Simulation summary

Ga2CS in #156, with the lattice vectors of Al2CS by DFT (LDA) => computed minimum direct energy gap 1.510 eV
SnWO4 in #52 by DFT (LDA) => ΔEf -2.34 eV per atom; vs experimental value: SnWO4 (phase not stated): formation enthalpy = -1163 kJ/mol, or -2.009 eV/atom (298 K)
Sb2GeO5 in #36 by DFT (PBEsol) => ΔEf -1.45 eV per atom
Y6InAlN8 in C2/m, -0.75% uniaxial strain along [100] by DFT (r2SCAN) => computed minimum direct energy gap 1.277 eV
NbTaC2 in #187, (11-20) in-plane biaxial strain of -1.2% by DFT (PBE) => a-axis length 3.034 Å, cell parameter along the c axis 5.683 Å, calculated density 10.81 g/cc, average distance from each atom to its closest neighbor 2.254 Å, shortest C nearest-neighbour distance 2.253 Å, longest C bond length in the first coordination shell 2.269 Å
ScBCO, sheet by hybrid DFT (HSE06) (remark: doubtful) => electron affinity 3.72 eV
Th3B2C3 in #10, uniaxial strain ∥ [001]: -2% by DFT (PBEsol) => electronic density of states near the Fermi level (within about 0.2 eV) 0.378 states/eV per atom, energy difference ΔE with respect to the unstrained lattice 6.951 meV atom⁻¹, σ (uniaxial, tension positive) -7.261 GPa
zincblende AlP in #216 by PBE+D3(BJ) => average ε∞ 8.124, n_avg (long-wavelength limit, mean over directions) 2.850, optical birefringence (extraordinary minus ordinary) 0.000; vs experimental value: electronic permittivity = 7.4 (cubic), refractive index = 2.97 (at the band-gap photon energy)